Simulation summary

Calculations on Ni2Si (Pnma) (+1% uniaxial strain along [100]) with r²SCAN yield a density of states within about 0.4 eV of the Fermi level of 0.393 states/eV per atom. With PBEsol, we obtain for orthorhombic tantalum niobium carbide (TaNbC2) (Imm2, orthorhombic) a density of states within about 0.4 eV of the Fermi level of 0.739 states/eV per atom and an energy relative to the P-6m2 order of -0.372 meV/atom. Calculations on C14 HfOs2 (+1.5% strain along the [11-20] axis, no transverse cell relaxation) with PBE yield a density of states within about 0.4 eV of the Fermi level of 0.917 states/eV per atom, an energy relative to the unstrained cell of 4.969 meV/atom and a uniaxial stress, positive in tension of 6.029 GPa. With optB88-vdW, we obtain for tetragonal RuFe2Pt intermetallic (P4/mmm, tetragonal) a density of states within about 0.4 eV of the Fermi level of 1.082 states/eV per atom and a largest spin moment on one atom of 2.444 μB. Calculations on hexagonal Laves phase TaCr2 with BLYP yield a density of states within about 0.4 eV of the Fermi level of 1.051 states/eV per atom. Calculations on orthorhombic SnSi5C4Ge2 (Pmm2, orthorhombic) with PBEsol yield a density of states within about 0.4 eV of the Fermi level of 0.152 states/eV per atom. Calculations on Ti3CN2 (C2/m) with PBEsol yield a density of states within about 0.4 eV of the Fermi level of 0.347 states/eV per atom. Calculations on trigonal Mg4WSiO8 (P3m1, trigonal) with MS2 yield a density of states within about 0.4 eV of the Fermi level of 0.416 states/eV per atom. With r2SCAN+rVV10, we obtain for orthorhombic titanium molybdenum tungsten telluride (TiMo2WTe8) (Pmm2, orthorhombic) (-1.5% isotropic strain within the (010) plane) a density of states within about 0.4 eV of the Fermi level of 0.369 states/eV per atom. With r²SCAN, we obtain for tetragonal titanium ruthenium oxide (TiRuO4) (P-421m, tetragonal) (uniaxial [001] strain of -1%) a density of states within about 0.4 eV of the Fermi level of 0.466 states/eV per atom. With PBEsol, we obtain for hexagonal niobium vanadium nitride (NbVN2) (P-6, hexagonal) ((0001) plane strained biaxially by +3%, remaining dimensions unchanged) a density of states within about 0.4 eV of the Fermi level of 0.212 states/eV per atom, an energy relative to the unstrained cell of 41.30 meV/atom and a mean in-plane stress, positive in tension of 21.55 GPa. With PBE, we obtain for TaNb3Si2C6 (P3m1) a density of states within about 0.4 eV of the Fermi level of 0.382 states/eV per atom. Calculations on hexagonal tungsten molybdenum vanadium selenide (WMo2VSe8) (P-6m2, hexagonal) with PBE yield a density of states within about 0.4 eV of the Fermi level of 0.155 states/eV per atom, a spin polarisation near the Fermi level of -24.94 % and a largest spin moment on one atom of 1.120 μB. With r2SCAN+rVV10, we obtain for trigonal tantalum zirconium carbide (TaZrC) (P3m1, trigonal) a density of states within about 0.4 eV of the Fermi level of 0.714 states/eV per atom. Calculations on Ru5NiGe3Si3 (Imm2) (+0.8% uniaxial strain along [010]) with rSCAN yield a density of states within about 0.4 eV of the Fermi level of 0.402 states/eV per atom. With PBEsol, we obtain for trigonal PbSi2C2Sn (P3m1, trigonal) (in the unit cell of GeSi2C2Sn) a density of states within about 0.4 eV of the Fermi level of 0.301 states/eV per atom. Calculations on trigonal hafnium titanium vanadium nitride (HfTiVN3) (P-3m1, trigonal) (ordering with P-3m1 symmetry, 33% of pairs unlike) with r2SCAN+rVV10 yield a density of states within about 0.4 eV of the Fermi level of 0.523 states/eV per atom. With TPSS, we obtain for tetragonal cobalt platinum silicide (Co3Pt2Si10) (I4/mmm, tetragonal) a density of states within about 0.4 eV of the Fermi level of 0.231 states/eV per atom. With PBE+D3(BJ), we obtain for trigonal Ga8N5P3 (P3m1, trigonal) a density of states within about 0.4 eV of the Fermi level of 0.265 states/eV per atom. Calculations on PbHf3Se8 (Cmmm) (-1.5% uniaxial strain along [010]) with PBEsol yield a density of states within about 0.4 eV of the Fermi level of 0.423 states/eV per atom, an energy relative to the unstrained cell of 1.968 meV/atom and a uniaxial stress, positive in tension of -1.498 GPa. With PBEsol, we obtain for hexagonal hafnium zirconium nitride (HfZr5N6) (P-6m2, hexagonal) (+1.2% isotropic strain within the (10-10) plane) a density of states within about 0.4 eV of the Fermi level of 0.282 states/eV per atom, an energy relative to the unstrained cell of 5.833 meV/atom and a mean in-plane stress, positive in tension of 6.705 GPa. With PBE, we obtain for Zr2NbCN2 (Cm) (Cm order with 67% unlike pairs) (remark: doubtful: the average over energy may be far from the value at the Fermi level itself, and can even change the other way) a density of states within about 0.4 eV of the Fermi level of 0.474 states/eV per atom. With PBEsol, we obtain for hexagonal NaMg14V intermetallic (P-6m2, hexagonal) ((0001) plane strained biaxially by +1.6%, remaining dimensions unchanged) a density of states within about 0.4 eV of the Fermi level of 0.533 states/eV per atom, a spin polarisation near the Fermi level of 12.03 %, a largest spin moment on one atom of 2.578 μB, an energy relative to the unstrained cell of 3.194 meV/atom and a mean in-plane stress, positive in tension of 1.397 GPa. With PBEsol, we obtain for rhombohedral PdCo intermetallic (R-3m, rhombohedral) (-0.75% isotropic strain within the (0001) plane) (remark: not the ground state) a density of states within about 0.4 eV of the Fermi level of 1.546 states/eV per atom, a largest spin moment on one atom of 1.822 μB, an energy relative to the unstrained cell of 1.880 meV/atom and a mean in-plane stress, positive in tension of -3.172 GPa. As measured, unstrained PdCo (phase not stated) has an ordered moment of 1.97 μB (for Co, neutron diffraction).